Calculated properties

At the HISS level, a substitutional W impurity at the Zr site (W(Zr)) in monoclinic O2Zr (total magnetic moment 1 μB for q = +1 and 2 μB for q = 0) (remark: the host also self-traps holes; such barriers missed their lab check, and real ones can be far lower) shows a ΔE_b for h⁺ capture (Marcus), initial charge state 0 of 1.97 eV.
According to DFT-HSE06, Te on Si's site in diamond cubic Si (Fd-3m) (net spin 1 μB at charge +1 and 0 μB at charge 0) (remark: such barriers missed their lab check, and real ones can be far lower) has an activation barrier for capture of an electron at charge +1, Marcus model of 0.22 eV.
According to DD-r²SCAN, the Ni interstitial (Ni(i)) in 4H-CSi (P63mc, No. 186) (total magnetic moment 1 μB for q = +1 and 0 μB for q = 0) (remark: such barriers missed their lab check, and real ones can be far lower) has a ΔE_b for h⁺ capture (Marcus), initial charge state 0 of 0.10 eV.
At the DFT-HSE06 level, a Cr substitutional (Cr(Ge)) in diamond-cubic Ge (Fd-3m, No. 227) (total magnetic moment 2 μB for q = 0 and 3 μB for q = -1) (remark: may be a broken-symmetry spin state; the carrier changes its orbital on the way; such barriers missed their lab check, and real ones can be far lower) shows an activation barrier for capture of an electron at charge 0, Marcus model of 0.19 eV and a ΔE_b for h⁺ capture (Marcus), initial charge state -1 of 0.10 eV.
At the DD-r²SCAN level, a substitutional Mg impurity at the Hf site (Mg(Hf)) in monoclinic HfO2 (total magnetic moment 1 μB for q = -1 and 0 μB for q = -2) (remark: one charge is never the lowest (negative U); from an extrapolated curve; such barriers missed their lab check, and real ones can be far lower) shows an activation barrier for capture of an electron at charge -1, Marcus model of 2.34 eV.
According to DFT-r2SCAN, a substitutional Cd impurity at the Si site (Cd(Si)) in α-quartz O2Si (P3221, No. 154) (total magnetic moment 4 μB for q = +2 and 3 μB for q = +1, metastable configuration at q = +1) (remark: the same atoms are lower as another defect; the spin is unsure; one charge would lose its carrier to a band; from an extrapolated curve; such barriers missed their lab check, and real ones can be far lower) has a ΔE_b for h⁺ capture (Marcus), initial charge state +1 of 0.64 eV.
At the DFT-HSE06 level, interstitial C in beta-Ga2O3 (C2/m) (net spin 1 μB at charge -1 and 0 μB at charge -2) (remark: the host also self-traps holes; such barriers missed their lab check, and real ones can be far lower) shows a ΔE_b for h⁺ capture (Marcus), initial charge state -2 of 1.33 eV.
According to HISS, a substitutional Na impurity at the Ga site (Na(Ga)) in hexagonal GaN (total magnetic moment 3 μB for q = +1 and 2 μB for q = 0) (remark: the spin is unsure; such barriers missed their lab check, and real ones can be far lower) has an activation barrier for capture of an electron at charge +1, Marcus model of 2.31 eV and a ΔE_b for h⁺ capture (Marcus), initial charge state 0 of 0.00 eV.
At the DD-r²SCAN level, a substitutional Ir impurity at the Ga site (Ir(Ga)) in monoclinic GaInO4Zn (P2/m, No. 10) (cation-ordered structure, total magnetic moment 1 μB for q = +1 and 2 μB for q = 0) (remark: a lower electronic state was found; such barriers missed their lab check, and real ones can be far lower) shows an activation barrier for capture of an electron at charge +1, Marcus model of 0.01 eV, a classical barrier for hole capture at charge state 0 (configuration-coordinate diagram) of 0.53 eV and a ΔE_b for h⁺ capture (Marcus), initial charge state 0 of 0.39 eV.
According to DFT-HSE06, a substitutional Pd impurity at the Si site (Pd(Si)) in β-N4Si3 (P63/m, No. 176) (total magnetic moment 3 μB for q = -1 and 2 μB for q = -2) (remark: the spin is unsure; such barriers missed their lab check, and real ones can be far lower) has an activation barrier for capture of an electron at charge -1, Marcus model of 2.07 eV and a ΔE_b for h⁺ capture (Marcus), initial charge state -2 of 1.37 eV.
At the DFT-r2SCAN level, a substitutional Fe impurity at the Si site (Fe(Si)) in zinc-blende Si0.5Ge0.5 (chemically ordered alloy, total spin moment of 4 μ_B in the 0 charge state and 5 μ_B in the -1 charge state) (remark: the spin is unsure; the carrier changes its orbital on the way; depends on the cell's size; such barriers missed their lab check, and real ones can be far lower) shows a ΔE_b for h⁺ capture (Marcus), initial charge state -1 of 0.25 eV.